CaO₄Sc₂ [P2₁/m, #11]
functional: MACE-MPA-0 (machine-learned potential)
bulk modulus: 116 GPa

InNZr₂ [R3m, #160]
functional: mBEEF
formation energy: -1.17 eV/atom